Formula, Symmetry, Theory, Density [g/cm3], Energy above the lowest-energy combination of other phases [meV atom⁻¹]
tetragonal Te4I4Br4, "I-4, tetragonal", r²SCAN+D4, 4.39, 67